Q: What does GGA-PBEsol give for a (100)-oriented surface of lead cadmium arsenide (Pb₂CdAs₂) [Cmc2₁, no. 36] (9.0 Å slab) (remark: doubtful: it includes the strain energy of another functional's geometry)?
A: The γ_surf is 0.5 J/m².

Task: estimate the PET-MAD-S 1.6 (machine-learned potential) result for Ga₆AsP₂Sb₃ [P31m, no. 157].
Answer: V/N 25 Å^3/atom